Calculated properties

Compound & Case & Method & Remark & Result \\
\hline
(11$\bar{2}$0)-oriented 4H-SiC with its surface capped by H atoms & reaction NH3(g) + H* → NH2* + H2(g) (exchange with a surface group; the two bonds swap partners) at a surface Si atom, calculated in a cell of 1.07 square nanometers & r2SCAN+rVV10 & not checked against measurements & ΔE$_{ads}$ of the pre-reaction complex (negative when bound) -0.18 eV; final-state energy with the by-product desorbed, referenced to the isolated reactants -0.41 eV; E(adsorbed products before desorption) − E(separated reactants) -0.46 eV; desorption energy E$_{des}$ of the gaseous product 0.04 eV \\
fluorinated bixbyite In2O3(111), with 3.4 F per nm² & ligand transfer F* + Ga(NMe2)3 → NMe2* + GaF(NMe2)2, which hands NMe2 to a top In atom (originally bonded to 3 O and 3 F), 1.78 nm² cell & RPBE//r2SCAN+rVV10 & not checked against measurements; the reagent may bind far more strongly at the surface's O & ΔE$_{ads}$ before reaction (negative if bound) -0.40 eV \\
β-ZrF$_{4}$(100) surface & ligand transfer F* + Al(CH3)2(OCH3) → OCH3* + AlF(CH3)2, which hands OCH3 to a top Zr atom (originally bonded to 6 F), simulation cell with a 1.54 nm² cross-section parallel to the surface & ωB97M-V//r2SCAN+rVV10 & not checked against measurements & ΔE$_{ads}$ before reaction (negative if bound) -2.43 eV; energy change of reaction, separated reactants to products after desorption -0.65 eV; energy of reaction from the isolated reactants to the adsorbed products, without desorption -2.49 eV; desorption energy (E$_{des}$) of the gas-phase product 1.84 eV \\
InGaZnO$_{4}$ (amorphous, OH coverage 6.9 nm⁻²) & reaction OH* + EtOH → OEt* + H2O (surface group's replacement), calculated in a cell of 1.16 square nanometers & RPBE//r2SCAN+rVV10 & not checked against measurements; one patch of a glass that a learned potential made & ΔE$_{ads}$ of the pre-reaction complex (negative when bound) 0.29 eV; final-state energy with the by-product desorbed, referenced to the isolated reactants 0.45 eV; overall reaction energy at the most favourable site found (isolated reactants → isolated products) 0.39 eV; E(adsorbed products before desorption) − E(separated reactants) 0.38 eV; desorption energy E$_{des}$ of the gaseous product 0.07 eV \\
Ge(100)-2×1 with both atoms of every dimer capped by a single H & reaction Ge-H* + SiH2Cl2 → Ge-Cl* + SiH3Cl (ligand's swap with surface hydrogen), cell cross-section 1.28 nm² parallel to the surface & HSE06-D3(BJ)//r2SCAN+rVV10 & not checked against measurements & adsorption energy of the reactant before it reacts (negative values mean binding) -0.44 eV; energy change on going from the separated reactants to the separated products 0.11 eV; energy of reaction from isolated reactants to adsorbed products, before any product desorbs -0.27 eV; E$_{des}$ of the gaseous product 0.38 eV \\
bare In0.5Ga0.5As(110) & etch step *Ga + *AsH2 + HCl(g) → *Ga-Cl + AsH3(g) (HCl turning AsH2 into AsH3, with its Cl going to Ga; once the site has reacted with 2 HCl), 1.46 nm² cell & HSE06-D3(BJ)//r2SCAN+rVV10 & not checked against measurements; the alloy is an ordered stand-in & ΔE$_{ads}$ prior to reaction (< 0 when bound) -0.60 eV; ΣE(isolated products) − ΣE(isolated reactants) -0.31 eV; ΔE$_{rxn}$ from isolated reactants to adsorbed products (before desorption) -0.06 eV \\
β-phase Si$_{3}$N$_{4}$ (0001) surface functionalized with OH at 6.0 groups/nm² and NH at 6.0 groups/nm² & etch step (*N)SiF3 + HF(g) → *NH + SiF4(g) (HF breaking the last Si-N back bond, with a neighbouring group of the surface as the proton's relay; once the site has reacted with 2 HF), computational cell spanning 1.50 nm² in the surface plane & HSE06-D3(BJ)//r2SCAN+rVV10 & not checked against measurements; the surface is metastable, as it has a lower form & ΔE$_{ads}$ prior to reaction (< 0 when bound) -0.58 eV; ΣE(isolated products) − ΣE(isolated reactants) -0.46 eV; ΔE$_{rxn}$ (separated reactants → separated products, best site found) -0.64 eV; ΔE$_{rxn}$ from isolated reactants to adsorbed products (before desorption) -0.86 eV \\
Si(100)-(2×1), with one Cl on each dimer atom & etch step Cl(g) → Cl (on its neighbour Si), with none of the surface's bonds parted (the first reaction of Cl• near the C-Si back bond of (*Si)2(*SiCl)CCl; C in place of the reacting Si atom), 1.18 nm² cell & HSE06-D3(BJ)//r2SCAN+rVV10 with a CCSD(T) cluster correction & not checked against measurements; without the halogen atom's spin-orbit coupling & ΔE$_{ads}$ before reaction (negative if bound) -0.23 eV \\
hydroxylated β-Ga2O3(010), with 5.8 terminal OH and 5.8 bridging OH per nm² & reaction O-GaMe2* + H2O2 → O-GaMe(OMe)* + H2O (oxidant's insertion; following O-H* + GaMe3 → O-GaMe2* + CH4; the grafted Ga is bonded to one O and one OH of the surface), 1.37 nm² cell & rev-vdW-DF2//r2SCAN+rVV10 & not checked against measurements & adsorption energy of the reactant before it reacts (negative values mean binding) -0.87 eV; energy change on going from the separated reactants to the separated products -3.84 eV; reaction energy from separated reactants to separated products, best site found -3.94 eV; energy of reaction from isolated reactants to adsorbed products, before any product desorbs -4.49 eV; E$_{des}$ of the gaseous product 0.66 eV \\
fluorinated m-ZrO$_{2}$ ($\bar{1}$11) surface with 18.0 F per nm² & etch step *ZrF4 + HCl(g) → *ZrF4-Cl + H (on 1 O), where Cl is shared with Zr (HCl splitting its H-Cl bond), one Zr whose initial neighbour distances are O 1.97, O 1.99, O 2.24, F 2.02, F 2.07, F 2.16, F 2.36 Å, in a 1.33 nm² cell & RPBE//r2SCAN+rVV10 & not checked against measurements; the surface is metastable, as it has a lower form & ΔE$_{ads}$ prior to reaction (< 0 when bound) 0.22 eV \\
bare Co(0001) & reaction BH3 → BH2* + H* (dissociative adsorption), 0.84 nm² cell & rev-vdW-DF2//r2SCAN+rVV10 & not checked against measurements & adsorption energy of the reactant before it reacts (negative values mean binding) -2.28 eV; E$_{rxn}$ (product vs. separated reactants) -2.20 eV; E(product, best site found) − E(separated reactants) -2.23 eV \\
bare GaAs(110) facet & reaction H2 → H* + H* (dissociative adsorption), cell cross-section 1.35 nm² parallel to the surface & r2SCAN+rVV10 & not checked against measurements & adsorption energy of the reactant before it reacts (negative values mean binding) -0.08 eV; E$_{rxn}$ (product vs. separated reactants) 0.38 eV; E(product, best site found) − E(separated reactants) -0.17 eV \\
otherwise H-terminated InN(0001) & reaction GeH4(g) + NH2* → NH(GeH3)* + H2(g) (exchange with a surface group; the two bonds swap partners) at a surface In atom, fractional H surface coverage 0.75, In-H at a neighbouring site, slab supercell with 1.30 nm² surface area per side & HSE06-D3(BJ)//r2SCAN+rVV10 & not checked against measurements; the surface rearranged as it relaxed & adsorption energy of the reactant before it reacts (negative values mean binding) -0.63 eV; energy change on going from the separated reactants to the separated products 0.27 eV; energy of reaction from isolated reactants to adsorbed products, before any product desorbs 0.25 eV; E$_{des}$ of the gaseous product 0.02 eV \\
hydroxylated anatase TiO$_{2}$(001) with 4.7×10¹⁴ cm⁻² terminal OH groups & reaction O-H* + SiH3(NiPr2) → O-SiH3* + HNiPr2 (first ligand exchange), cell cross-section 1.28 nm² parallel to the surface & HSE06-D3(BJ)//r2SCAN+rVV10 & not checked against measurements & adsorption energy of the reactant before it reacts (negative values mean binding) -0.94 eV; energy change on going from the separated reactants to the separated products -0.82 eV; energy of reaction from isolated reactants to adsorbed products, before any product desorbs -1.37 eV; E$_{des}$ of the gaseous product 0.55 eV \\
InF$_{3}$ (01$\bar{1}$2) surface & ligand transfer F* + Al(C2H5)3 → C2H5* + AlF(C2H5)2, which hands C2H5 to a top In atom (originally bonded to 6 F), simulation cell with a 1.17 nm² cross-section parallel to the surface & RPBE//r2SCAN+rVV10 & not checked against measurements & ΔE$_{ads}$ before reaction (negative if bound) -0.95 eV; energy change of reaction, separated reactants to products after desorption -0.70 eV; energy of reaction from the isolated reactants to the adsorbed products, without desorption -0.95 eV; desorption energy (E$_{des}$) of the gas-phase product 0.24 eV; energy change of reaction at infinite separation of reactants and products, using the lowest-energy form of the surface found -0.55 eV \\
H-covered Ge(001)-2×1 & reaction SnCl4(g) + H* → SnCl3* + HCl(g) (exchange with a surface group; the two bonds swap partners) at a surface Sn atom next to Ge, 2.56 nm² cell & HSE06-D3(BJ)//r2SCAN+rVV10 & not checked against measurements & adsorption energy of the reactant before it reacts (negative values mean binding) -0.62 eV; energy change on going from the separated reactants to the separated products -0.96 eV; energy of reaction from isolated reactants to adsorbed products, before any product desorbs -1.14 eV; E$_{des}$ of the gaseous product 0.19 eV \\